[r2SCAN meta-GGA] Y4Sc2Zn3C3 in #15: electron occupation of the 4d subshell per yttrium atom = 2.1, electron occupation of the 3d subshell per scandium atom = 1.8, electron occupation of the 3d subshell per zinc atom = 10, zinc 3d band centre (filled states only, Fermi level at zero) = -7.22 eV, electron occupation of the 2p subshell per carbon atom = 3.4, carbon 2p band centre (filled states only, Fermi level at zero) = -2.06 eV
[r2SCAN+U+rVV10] Ca3VI8 in #166: maximum spin moment within an atomic sphere = 2.73 μB
[r2SCAN+rVV10] C24H18CuN2O8 in P-1: atomic volume = 10.2 Å^3/atom
[r2SCAN meta-GGA] YCo3Cu2 in #191: imaginary part of the interband dielectric function at 0.5 eV = 51, imaginary part of the interband dielectric function at 0.75 eV = 47, imaginary part of the interband dielectric function at 1 eV = 47, imaginary part of the interband dielectric function at 1.25 eV = 33, imaginary part of the interband dielectric function at 1.5 eV = 25, imaginary part of the interband dielectric function at 2 eV = 25
[r2SCAN meta-GGA] Ta4C3 in C2/m: electron occupation of the 5d subshell per tantalum atom = 3.8, tantalum 5d band centre (filled states only, Fermi level at zero) = -4.09 eV, electron occupation of the 2p subshell per carbon atom = 3.3, carbon 2p band centre (filled states only, Fermi level at zero) = -5.08 eV
[r2SCAN+rVV10] HgTaS2 in #166: formation energy from the elements = -0.87 eV atom⁻¹
[r2SCAN+U+rVV10] VI3 in C2/c: zz component of the V electric-field-gradient tensor in its principal axis system = -6.92 ×10²¹ V/m², V-site field-gradient asymmetry parameter = 0.54, V NQCC (absolute value) = 8.70 MHz, highest NQR transition frequency for V = 1.81 MHz
[r2SCAN+rVV10] HoAgTe2 in P-421m: electron occupation of the 4d subshell per silver atom = 9.9, band center ε_4d − E_VBM of occupied Ag states = -4.15 eV, electron occupation of the 5d subshell per holmium atom = 2.0, electron occupation of the 5s subshell per tellurium atom = 1.7, band center ε_5s − E_VBM of occupied Te states = -11.13 eV, electron occupation of the 5p subshell per tellurium atom = 4.6